| Compound | Space group | System | Functional | Result |
|---|---|---|---|---|
| CaScZn₄ | F-43m, no. 216 | Hf-for-Sc substitution, 1/4 substitution | r2SCAN | near-Fermi-level density of states (DOS, window half-width ≈ 0.4 eV) 0.501 states/eV per atom |
| InAlAsSb | P3m1 | neutral As-on-In antisite, 36-atom cell, from the pure elements | PBEsol | formation enthalpy 1.43 eV |